DFT results

When cubic lanthanum aluminate in Pm-3m, cubic (uniaxial strain ε = -1.6% along [111]) is calculated with DFT (PBE), the strain-induced change in total energy is 3.327 meV/atom and the σ (uniaxial, tension positive) is -5.978 GPa.